Calculated properties

Crystal & Space group & Case & Method & Remark & Result \\
\hline
(100)-oriented CoPt8 surface & No. 139 & 12.4 Å slab & MACE-MPA-0 (machine-learned potential) & - & specific surface energy 2.12 J/m^2 \\
MgGeNb2O8 & No. 8 & Mo_Nb (site 2 of 2), 1 of 8 replaced & r2SCAN+D3(BJ)-ATM & - & total magnetization of the cell 1 Bohr magnetons; largest local spin magnetic moment μ_spin 0.483 Bohr magnetons \\
(001)-oriented UCuO4 surface & No. 14 & 11.4 Å slab & DFT (r2SCAN) & - & DOS near EF (about ±0.2 eV) 0.591 states/eV per atom \\
(110)-oriented Ag3Cu2 surface & No. 99 & 8.1 Å slab & EAM (force field) & - & specific surface energy 1.04 J/m^2 \\
(11-20)-oriented PdNi2InSb surface & No. 156 & 4.2 Å slab & hybrid DFT (HSE06) & doubtful: it includes the strain energy of another functional's geometry & specific surface energy 1.15 J/m^2 \\
In4Ga3As4Sb3 & No. 160 & - & PET-OMat-S+D3(BJ) (machine-learned potential) & - & elastic tensor component C44 21.05 GPa; Poisson's ratio (Voigt–Reuss–Hill average) 0.295; Vickers hardness predicted by an empirical model 3.590 GPa \\
Sc5CCl8 & No. 12 & - & hybrid DFT (HSE06) & - & DOS near EF (about ±0.4 eV) 0.245 states/eV per atom \\
V4Cr3Ru & No. 47 & neutral O_i, supercell of 32 atoms & HSE12 & - & DOS near EF (about ±0.4 eV) 0.383 states/eV per atom \\